| Formula | Space group | System | Method | Remark | Result | experiment |
|---|---|---|---|---|---|---|
| HgCu₂SiSe₄ | Pmn2₁, orthorhombic | Cu-on-Si antisite defect, defect formation energy minimized over growth conditions | r2SCAN with HSE06 band edges | further charges may be stable | formation energy in the -2 charge state with the Fermi level at the valence band maximum 2.46 eV; formation energy in the -3 charge state with the Fermi level at the valence band maximum 3.95 eV | - |
| PdZnLa₂O₆ | P2₁/c, monoclinic | Pd-on-La antisite defect | r2SCAN with HSE06 band edges | - | full width at half maximum of the emission band at 300 K for electron capture at charge +1 0.55 eV | - |
| CsBF₄ (cesium tetrafluoroborate) | Pnma, orthorhombic | F self-interstitial, defect formation energy minimized over growth conditions | r2SCAN with HSE06 band edges | - | defect formation energy with EF halfway between the VBM and CBM 0.30 eV | - |
| cubic calcium fluoride | - | Y on the Ca site adjacent to O on the F site | r2SCAN meta-GGA | - | Eb (O_F⁰ + Y_Ca⁺ ⇌ (O_F–Y_Ca)⁺, energy released on pairing) 0.09 eV; Eb (O_F⁻ + Y_Ca⁺ ⇌ (O_F–Y_Ca)⁰, energy released on pairing) 1.13 eV | - |
| baddeleyite-type hafnium oxide | - | oxygen divacancy | HSE06 hybrid DFT | shallow levels aren't counted | max. stable charge state 4 e; minimum stable defect charge q -3 e | - |
| TiBa₄Sb₄ | P4₂/nmc, tetragonal | O on the Sb site, defect formation energy minimized over growth conditions | r2SCAN+rVV10 with HSE06 band edges | - | defect formation energy with EF halfway between the VBM and CBM 2.22 eV | - |
| CdAg₂SiTe₂Se₂ | C2, monoclinic | Fe on the Cd site | r2SCAN+rVV10 with HSE06 band edges | - | number of unpaired electrons in the +1 charge state 5; number of unpaired electrons in the 0 charge state 4 | - |
| (230)-oriented GaMg₂PN₄ surface | Pmn2₁, orthorhombic | outermost layer MgGa (out of Mg₄Ga₂P₂N₄), subsurface N, N, Mg₃GaP₂N₄ (out of Mg₄Ga₂P₂N₄) and N | r2SCAN meta-GGA | - | surface energy per unit area 1.58 J/m^2 | - |
| rhombohedral silver bismuth selenide | - | vanadium on the Bi site, defect formation energy minimized over growth conditions | r2SCAN with HSE06 band edges | - | formation energy in the +2 charge state with the Fermi level at the valence band maximum 1.32 eV; formation energy in the +1 charge state with the Fermi level at the valence band maximum 1.17 eV; formation energy in the 0 charge state with the Fermi level at the valence band maximum 0.87 eV; formation energy in the -1 charge state with the Fermi level at the valence band maximum 1.27 eV | - |
| wurtzite BeTe | P63mc | Fe on Be's site | r2SCAN with HSE06 band edges | - | transition level ε(+/0) measured from the VBM 0.19 eV; transition level ε(+/0) measured down from the CBM 2.73 eV; transition level ε(0/−) measured from the VBM 1.61 eV; transition level ε(0/−) measured down from the CBM 1.31 eV | - |
| (01-1)-oriented CuC₂NH₂Br surface | P-1, triclinic | outermost layer H, subsurface Br | r2SCAN+rVV10 | - | cleavage energy per unit area 18.3 meV/Å^2; half the trace of the surface stress tensor (tensile positive) 0.0 N/m | - |
| ZrCa₄N₄ | P-1, triclinic | - | r2SCAN meta-GGA | - | energy above the ground-state hull 0.0 meV per atom; cohesive energy 5.01 eV per atom; density 3.35 g/cm^3 | - |
| (001)-oriented RuAg₂O₂F₄ surface | C2/m, monoclinic | outermost layer O, subsurface Ag, from the bulk band edges | r2SCAN+rVV10 | - | ionization potential 6.40 eV | - |
| Pb2B2O5 | P1 | interstitial H | DD-RSH-CAM | - | transition level ε(+/−) measured from the VBM 3.74 eV; transition level ε(+/−) measured down from the CBM 0.98 eV | - |
| Ti2Ga3 | P4/m | (110) surface, ending in Ga over TiGa | r2SCAN meta-GGA | - | E_vac − EF 4.39 eV | - |
| HfS₂ (hafnium disulfide) | R-3m, rhombohedral | (0001) facet, outermost layer S, subsurface Hf | r2SCAN+rVV10 | - | vertical relaxation of surface sulfur (negative towards the centre of the slab) 0.00 angstrom | - |
| (010)-oriented β-molybdenum monoboride surface | - | outermost layer Mo, subsurface B | r2SCAN meta-GGA | - | E_vac − EF 4.13 eV | - |
| RbYO2 | R-3m | Cr on Y's site | r2SCAN with HSE06 band edges | - | E_ZPL (electron capture, initial charge +1) 3.26 eV; dFC (electron capture, initial charge state +1) 1.12 eV; average vibrational quantum for electron capture by a centre of charge +1 61 meV; lower bound on the Huang–Rhys factor S for electron capture in charge state +1 18.4; classical barrier for nonradiative electron capture in the +1 charge state 1.02 eV; PL band maximum ħω_max for radiative capture of a CBM electron in charge state +1 2.14 eV | - |
| vasilite (Pd₁₆S₇) | - | dilute Zr on the Pd site | r2SCAN meta-GGA | - | ΔH_sol at saturation 0.14 eV; volume change 7.3 Å³ per solute atom | - |
| PtTe | R-3m, rhombohedral | single cobalt impurity atom | r2SCAN+rVV10 | it replaces Pt | ΔH_sol at saturation 1.42 eV; volume change -2.4 Å³ per solute atom; impurity moment μ_imp 1.4 μ_B | - |
| Sr₄SeS₃ | C2/m, monoclinic | S self-interstitial | r2SCAN+rVV10 with HSE06 band edges | - | number of unpaired electrons in the +1 charge state 1; number of unpaired electrons in the 0 charge state 0.00; number of unpaired electrons in the -2 charge state 0.00 | - |
| C12H10Cl3N2Sb | P-1 | (1-10) surface, ending in H over Cl | r2SCAN+rVV10 | - | vertical relaxation of surface hydrogen (negative towards the centre of the slab) 0.21 angstrom | - |
| SiC (silicon carbide) | P3m1, trigonal | N on the C site, Wyckoff position 1a (0, 0, 0.55) | DD-RSH-CAM | - | transition level ε(+/0) measured from the VBM 2.81 eV; transition level ε(+/0) measured down from the CBM 0.05 eV | SiC (6H, P63mc): defect level below the conduction band 125 meV (for N, donor); SiC (phase not stated): defect level below the conduction band 0.08 eV (for N, donor, approximate) |
| (121)-oriented Cu₄Zr₃Si₄ surface | Immm, orthorhombic | outermost layer Cu, subsurface Si | r2SCAN meta-GGA | - | surface energy per unit area 1.55 J/m^2 | - |